Computed values

Q: What does LDA give for Rb2PbGeO4 in C2 (remark: doubtful: it includes the strain energy of another functional's geometry)?
A: The formation energy is -1.8 eV/atom.